First-principles data

Within r²SCAN shifted to the HSE06 gap, AuNa₂F₈ (space group C2/m, no. 12) is found to have a n_∞ of 1.64, an ε_∞ of 2.69, a 589 nm refractive index of 1.68, a long-wavelength birefringence of 0.171, a birefringence at 589 nm of 0.204 and an Abbe number V_d of 21.